[PBE] HfSeTe, sheet, strained +1.2% along both in-plane axes: mean distance to the nearest neighbour = 2.766 Å, height between the outermost atoms = 3.657 Å, shortest distance from Hf to its first shell of neighbours = 2.695 Å, longest distance from Hf to its first shell of neighbours = 2.907 Å
[LDA] Cd₆ZnS₇ (space group I4̄m2), under biaxial strain of -3% in the (110) plane, other dimensions fixed: mean distance to the nearest neighbour = 2.411 Å, shortest distance from Cd to its first shell of neighbours = 2.445 Å, longest distance from Cd to its first shell of neighbours = 2.448 Å
[PBEsol] gallium(II) telluride (GaTe), sheet, with the lattice vectors of GaSe: mean distance to the nearest neighbour = 2.496 Å, height between the outermost atoms = 5.247 Å, mean distance from the Te site to its 3 nearest neighbours = 2.585 Å
[PBEsol] ZrTi2N3 (space group I4/mmm), +2% biaxial strain in the (001) plane, other dimensions held: mean distance to the nearest neighbour = 2.098 Å, shortest distance from Zr to its first shell of neighbours = 2.217 Å, longest distance from Zr to its first shell of neighbours = 2.220 Å
[PBEsol] Ga₂Al₂P₃As (space group Amm2), under +3.6% shear between [001] and [010]: mean distance to the nearest neighbour = 2.364 Å, shortest distance from As to its first shell of neighbours = 2.415 Å, longest distance from As to its first shell of neighbours = 2.447 Å
[PBEsol] Na₂Be₃S₄ (space group P6̄m2), under biaxial strain of +2.4% in the (0001) plane, other dimensions fixed: mean distance to the nearest neighbour = 2.244 Å, shortest distance from S to its first shell of neighbours = 2.031 Å, longest distance from S to its first shell of neighbours = 2.078 Å
[PBE] In₂AlAsSb₂ (space group Pm), under biaxial strain of +1% in the (010) plane, other dimensions fixed: mean distance to the nearest neighbour = 2.687 Å, shortest distance from Al to its first shell of neighbours = 2.612 Å, longest distance from Al to its first shell of neighbours = 2.749 Å
[PBEsol] sodium lanthanum titanate (NaLaTi₂O₆) (space group P4/mmm), under +3.38% shear between [110] and [001]: mean distance to the nearest neighbour = 2.072 Å, shortest distance from O to its first shell of neighbours = 1.880 Å, longest distance from O to its first shell of neighbours = 2.017 Å
[PBEsol] Hf₃Ru₃BiAs₂ (space group P3), under biaxial strain of +4.5% in the (0001) plane, other dimensions fixed: mean distance to the nearest neighbour = 2.669 Å, shortest distance from As to its first shell of neighbours = 2.569 Å, longest distance from As to its first shell of neighbours = 2.778 Å
[PBE] YPbPSe (space group P4/mmm), with the lattice vectors of YPbPS: mean distance to the nearest neighbour = 2.906 Å, mean distance from the Se site to its 6 nearest neighbours = 2.911 Å
[PBE] RuNbO4 (space group Cmmm), +2.4% biaxial strain in the (100) plane, other dimensions held: mean distance to the nearest neighbour = 2.034 Å, shortest distance from O to its first shell of neighbours = 2.021 Å, longest distance from O to its first shell of neighbours = 2.122 Å
[PBE] Mo2Se2TeS, sheet, +0.75% biaxial strain in its plane: mean distance to the nearest neighbour = 2.555 Å, height between the outermost atoms = 3.780 Å, shortest distance from Te to its first shell of neighbours = 2.789 Å, longest distance from Te to its first shell of neighbours = 2.813 Å
[PBE] ordered Ga₀.₅Al₁.₅O₃ (space group R3), under +4.5% shear between [11̄00] and [112̄0]: mean distance to the nearest neighbour = 1.875 Å, shortest distance from Ga to its first shell of neighbours = 1.911 Å, longest distance from Ga to its first shell of neighbours = 2.142 Å
[LDA] InAl₂BP₄ (space group R3m), with the lattice vectors of InAl₂BAs₄: mean distance to the nearest neighbour = 2.301 Å, mean distance from the P site to its first shell of neighbours = 2.381 Å
[r2SCAN] B1 lithium chloride, +2% strain applied along the [111] axis (remark: doubtful): mean distance to the nearest neighbour = 2.570 Å, shortest distance from Cl to its first shell of neighbours = 2.570 Å, longest distance from Cl to its first shell of neighbours = 2.570 Å
[PBEsol] Pd₂GeAl (space group C222), with the lattice vectors of Pd₂GeSi: mean distance to the nearest neighbour = 2.500 Å, mean distance from the Al site to its 4 nearest neighbours = 2.499 Å
[r2SCAN] BiGe2SbS5, sheet: mean distance to the nearest neighbour = 2.700 Å, height between the outermost atoms = 12.80 Å, lattice constant a = 3.903 Å, mean distance from the Bi site to its 6 nearest neighbours = 2.840 Å
[PBEsol] SnSSe, sheet: mean distance to the nearest neighbour = 2.664 Å, height between the outermost atoms = 3.314 Å, lattice constant a = 3.648 Å, mean distance from the Sn site to its 6 nearest neighbours = 2.681 Å
[LDA] Hg₃SeTe₂ (space group P3m1), with the lattice vectors of Cd₃SeTe₂: mean distance to the nearest neighbour = 2.684 Å, mean distance from the Hg site to its 4 nearest neighbours = 2.712 Å
[PBEsol] Sr₂TiMoO₆ (space group I4/m), under biaxial strain of +2% in the (110) plane, other dimensions fixed: mean distance to the nearest neighbour = 2.140 Å, shortest distance from Mo to its first shell of neighbours = 1.963 Å, longest distance from Mo to its first shell of neighbours = 1.995 Å
[PBEsol] CrFeBr6, sheet, -1.6% biaxial strain in its plane (remark: not the ground state): mean distance to the nearest neighbour = 2.476 Å, height between the outermost atoms = 2.902 Å, shortest distance from Fe to its first shell of neighbours = 2.515 Å, longest distance from Fe to its first shell of neighbours = 2.515 Å
[rev-vdW-DF2] ZnPb₂O₃ (space group P4/nmm), with the lattice vectors of ZnSn₂O₃: mean distance to the nearest neighbour = 2.197 Å, mean distance from the Pb site to its 4 nearest neighbours = 2.304 Å
[PBE] ordered In₀.₅Al₀.₅Sb (space group R3m), under +6.75% shear between [11̄00] and [0001]: mean distance to the nearest neighbour = 2.734 Å, shortest distance from Al to its first shell of neighbours = 2.693 Å, longest distance from Al to its first shell of neighbours = 2.779 Å
[r2SCAN] Hf₃Cu₄Ge₂ (space group P6̄2m), uniaxial [112̄0] strain of +3.6%, laterally clamped: mean distance to the nearest neighbour = 2.534 Å, shortest distance from Hf to its first shell of neighbours = 2.629 Å, longest distance from Hf to its first shell of neighbours = 3.430 Å